Simulation summary

Formula  Symmetry  Case  Method  Remark  Result  experiment
In5AlAs3Sb3  Pm  neutral indium antisite on the arsenic site (InAs) (site 1 of 3), 24-atom cell  r2SCAN0  -  calculated HOMO-LUMO gap 0.000 eV; largest on-site spin moment 0.000 μB  -
MgCu2O3  Pmmn  Cr substituting for Cu, 1 in 16  HSE06  doubtful  total magnetic moment per cell 1.575 μB  -
CaPb2O2Cl2  -  free-standing 2D crystal  HSEsol  -  CBM depth below vacuum 2.79 eV  -
Sc3In2GaN6  Amm2  -  N12-SX  -  calculated largest spacing between adjacent energy levels near the Fermi level 1.865 eV; calculated HOMO-LUMO gap 1.865 eV  -
Sr2ZnGeN  P21/m  -  HISS  -  electronic density of states near the Fermi level (within about 0.2 eV) 0.409 states/eV per atom  -
MgScPd6  P4/mmm  -  r2SCAN+rVV10  -  electronic density of states near the Fermi level (within about 0.4 eV) 0.770 states/eV per atom  -
Ga3P2As  P3m1  -  HSE06  -  calculated largest spacing between adjacent energy levels near the Fermi level 1.740 eV; calculated HOMO-LUMO gap 1.740 eV  -
Ta2Ti6Si5Ge3  Pm  -  r2SCAN  -  cell length a 8.746 angstrom; b-axis lattice constant 3.609 angstrom; unit-cell edge length c 8.772 angstrom  -
Ag2In  Pnma  (010) facet, 8.4 Å film  PBEsol  doubtful  electronic density of states near the Fermi level (within about 0.2 eV) 0.300 states/eV per atom  -
Sr4IrPd  C2/c  (001) surface, 6.4 Å film  PBEsol  -  surface energy per unit area 0.38 J/m2  -
Sc4Co2Au  -  (0001) film, about 14 Å thick (on the ordered crystal's own axes), with Ti for the outermost Sc  r2SCAN  doubtful: the run may have ended in a false, metastable or unconverged electronic or spin state  magnetic moment per atom 0.11 μ_B/atom  -
NbNi2  P6_3/mmc  -  r2SCAN  -  electronic density of states near the Fermi level (within about 0.4 eV) 1.301 states/eV per atom  -
FePt2Ni8  C2/m  (100) facet, 12.3 Å film  PBEsol  -  surface energy per unit area 2.61 J/m2  -
Nb3CoC4  Pm-3m  -  PET-OMat-S (machine-learned potential)  -  shear modulus (VRH average) 165.4 GPa; E_Hill 415.4 GPa; max. Γ phonon freq. (computed cell) 620.1 cm^-1; Voigt-Reuss-Hill Poisson ratio ν_VRH 0.256; longitudinal sound speed in the polycrystalline material 8.261 km s⁻¹; speed of sound (shear waves, polycrystal) 4.733 km s⁻¹  -
ZnCdW2Se8  P2  -  r2SCAN  -  average distance from Zn to its 6 nearest neighbors 2.621 angstrom; average distance from Cd to its 6 nearest neighbors 2.759 angstrom  -
WPd4  I4/m  (001) surface, 9.6 Å film  HISS+SOC  -  electronic density of states near the Fermi level (within about 0.2 eV) 0.524 states/eV per atom  -
rock-salt CdO  -  bromine-for-oxygen substitution (BrO), 1 in 16  r2SCAN+D3(BJ)  -  electronic density of states near the Fermi level (within about 0.4 eV) 0.038 states/eV per atom  -
PdSe  P4_2/m  carbon-for-selenium substitution (CSe), 1 in 16  PET-MAD-S 1.6 (machine-learned potential)  -  substitutional energy 3.89 eV  -
Tl2Cu2HfS4  C2/m  (010) facet, 5.6 Å film  HSE06  -  ionization potential 5.10 eV  -
NpSb2  Cmce  (110) facet, 8.6 Å film  PBEsol  -  electron work function 3.80 eV  -
Pt5Ni4  C2/m  (001) facet, 7.6 Å film  HISS  -  electronic density of states near the Fermi level (within about 0.2 eV) 0.371 states/eV per atom; electron spin polarization in an energy window around E_F -44.60 %; largest on-site spin moment 1.441 μB  -
rhombohedral V2O3  -  -  PBEsol+SOC  -  calculated E_gap 0.00 eV  V2O3 (phase not stated): band gap = 0.66 eV (low-temperature insulating phase)
MnRu2As  Fm-3m  (110) facet, 4.2 Å film  PBEsol  -  mean NN distance 2.509 angstrom; slab thickness between the outermost nuclei 2.354 angstrom; minimum nearest-neighbour distance 2.502 angstrom  -
Zr2VCo3  P6_3/mmc  -  SevenNet-l3i5 (machine-learned potential)  without LO-TO splitting  highest optical phonon frequency at Γ 267 cm^-1  -